SnGe in #51, +1.5% shear, axes [100] and [010]; DFT (PBE); lowest optical phonon at the zone centre (negative if imaginary) 48.61 cm⁻¹
AgAlTe2 (silver aluminum telluride) in #122, uniaxial [100] strain of +3%; DFT-LDA; calculated band gap 1.1 eV; vs expt.: unstrained AgAlTe2 (chalcopyrite, I-42d): band gap = 2.27 eV (direct)
NbMo3Si3Ge in #6; DFT (PBEsol); mean distance from the Mo site to its 12 nearest neighbours 2.815 Å
TiO2 (titanium dioxide) in #225, cell parameters taken from ZrO2; MS2; calculated smallest direct gap 1.829 eV; vs expt.: unstrained TiO2 (anatase, I41/amd): smallest direct gap = 3.5 eV
SnSi4C5 in #160, uniaxial [0001] strain of -1.6%; GFN1-xTB (tight binding); volume 12 Å³/atom
Ru7Rh2Pt5 in #156; r2SCAN meta-GGA; density of states within about 0.4 eV of the Fermi level 1.159 states/eV per atom
Sr2CdTeS6 in I4/m; DFT (PBEsol); formation energy -0.8 eV/atom
NiPb3P4 in I-42m; DFT (PBE); density of states within about 0.2 eV of the Fermi level 0.244 states/eV per atom
GeBi2SeTe3 in R3m; vdW-DF (remark: doubtful: the gap is so narrow that the bands may be inverted); hole mass (harmonic mean over directions) 0.369 m_e
CdZn6Se3Te4 in R3m, +1% biaxial strain in the (0001) plane; DFT (PBEsol) (remark: doubtful: the gap is so narrow that the bands may be crossed or inverted); calculated band gap 0.1 eV
NbRu2Co in #123; DFT (PBEsol); volume 13 Å³/atom
Sr2ZrNbO6 in #87, (100) in-plane biaxial strain of -2.4%; CHGNet 0.3.0 (machine-learned potential); energy relative to the unstrained cell 9.401 meV/atom; mean in-plane stress, positive in tension -4.627 GPa